Task: estimate the r2SCAN with a full core hole result for an O atom (neighbours Zn at 1.86 Å (which has 3 O), Ga at 1.90 Å (4 O), Ga at 1.90 Å (4 O); 3.92 Å from the defect) at an O vacancy (charge +2; the missing O was bonded to 2 Ga and 1 Zn; nearest metals Ga at 2.0 Å, Ga at 2.3 Å, Zn at 2.5 Å, Ga at 3.1 Å and Ga at 3.4 Å) in a-Ga-Zn-O (cation ratio Ga:Zn = 2:1) (broadening = 1 eV, energy calibrated to expt. ZnO peak) (remark: such values missed their lab check; a learned potential made the glass; includes a lasting rearrangement of the glass).
Answer: X-ray absorption onset E$_{onset}$ at the O K edge (0.25 Mb criterion) 532.48 eV, O K-edge XAS intensity-weighted average energy (IWAE, 528–548 eV) 538.51 eV and photon energy hν of the single maximum in the O K-edge photoabsorption cross-section 533.8 eV

Q: What does HSE06 on r2SCAN+rVV10 geometries give for ZrO$_{2}$ (polar orthorhombic Pca2₁) doped with Er on 6.25% of the cation sublattice and charge-balanced by vacancies on 1.56% of O sites ((111) layer under equibiaxial strain of -2%, one Zr$_{30}$Er$_{2}$O$_{63}$ special quasi-random cell, domain-wall-free switching through Pbcm with oxygen displaced across the cation layers) (remark: not checked against measurements)?
A: The polarization reversal barrier is 152.8 meV per formula unit.